Computed values

* Hf2Co2Sn intermetallic (Cmmm, no. 65): r2SCAN net moment 0.00 μB/atom